First-principles data

Compound  Symmetry  System  Theory  Remark  Result  measured
cubic VCr3  No. 225  -  RPA@r²SCAN  -  formation energy 0.0 eV/atom  -
cubic TiNbVW  No. 216  at 4.5 gigapascals  r2SCAN  -  volume 16 Å³/atom  -
tetragonal FeRhAl2  No. 123  -  PBEsol  -  density of states within about 0.2 eV of the Fermi level 0.661 states/eV per atom; mean Fermi velocity 3.258 10⁵ m/s; spin polarisation near the Fermi level -52.99 %; shear modulus (Hill average) 118.6 GPa; Young's modulus (Hill average) 297.6 GPa; elastic constant C11 326.0 GPa  -
CsOsF6  R-3  -  r2SCAN  -  lowest optical phonon at the zone centre (negative if imaginary) 65.37 cm⁻¹  -
monoclinic CaInAlCl2F4  No. 5  -  r2SCAN  -  electron effective mass 1.52 m_e  -
tetragonal Lu4Cu4O4SSe3  No. 99  -  optB86b-vdW  -  hole mass (harmonic mean over directions) 0.514 m_e  -
tetragonal Ba2AuO4  No. 139  -  r²SCAN+D4  -  density of states within about 0.2 eV of the Fermi level 0.075 states/eV per atom  -
Ba2PdAuP2  P-6m2  at 2 GPa  MS-PBEl  doubtful: the average over energy may be far from the value at the Fermi level itself, and can even change the other way  density of states within about 0.2 eV of the Fermi level 0.187 states/eV per atom  -
LaGaSe2  Pmn21  -  PBEsol  -  lowest optical phonon at the zone centre (negative if imaginary) 53.93 cm⁻¹; mean electronic relative permittivity 12.79; mean lattice thermal conductivity at 300 K 1.595 W/(m K); mean lattice thermal conductivity at 300 K with a single isotope of each element 1.601 W/(m K); long-wavelength refractive index (mean over directions) 3.577  -
cubic Ni3AgN  No. 221  +3% (001) biaxial strain  LDA (VWN)  -  magnetic moment 0.0 μB/atom  -
monoclinic ordered LiTlS0.5Te1.5  No. 5  -1% (001) biaxial strain  PBEsol  -  volume 30 Å³/atom  -
TiRuAl5  P4/mmm  -  HSE06  -  lowest optical phonon at the zone centre (negative if imaginary) 173.8 cm⁻¹  -
rhombohedral ordered ZnS0.4Se0.4Te0.2  No. 160  +1.5% (10-10) biaxial strain  r²SCAN+D3(BJ)  -  volume 23 Å³/atom  -
rhombohedral Sr2RuGa  No. 160  +0.75% (0001) biaxial strain  PET-MAD-S 1.6 (machine-learned potential)  -  volume 33 Å³/atom  -
Ba3PtO4  I4/mmm  -  SOGGA11  -  elastic constant C44 -89.97 GPa  -
monoclinic PbS (lead sulfide)  No. 11  at 6 gigapascals  DD-RSH-CAM  -  computed smallest direct gap 1.068 eV  PbS (rocksalt, Fm-3m) at ambient pressure: smallest direct gap = 0.41 eV (300 K)
tetragonal MgVPd2  No. 123  -  optB86b-vdW  doubtful  mean Fermi velocity 3.425 10⁵ m/s  -
monoclinic ordered Cs0.5K0.5GeF3  No. 6  -  PBEsol  -  formation energy -2.5 eV/atom  -
trigonal ZnLaPt2Al2  No. 164  -  LDA  -  formation energy -0.9 eV/atom  -
orthorhombic V5Ge  No. 65  -  PBEsol  -  bulk modulus 198 GPa  -
tetragonal Co5AlIn2  No. 139  -  MACE-MPA-0 (machine-learned potential)  -  bulk modulus 154 GPa  -
monoclinic Zn3PCl3  No. 6  -  PBEsol  -  electron effective mass 0.27 m_e  -
orthorhombic CrRh2  No. 63  -  r2SCAN  without LO-TO splitting  highest zone-center phonon 271 cm-1  -
orthorhombic ordered Sc0.25Ga0.25Al0.5N  No. 25  (001)-plane biaxial strain: +4.5%, cell clamped out of plane  vdW-DF2  -  energy relative to the unstrained cell 48.57 meV/atom; mean in-plane stress, positive in tension 12.91 GPa  -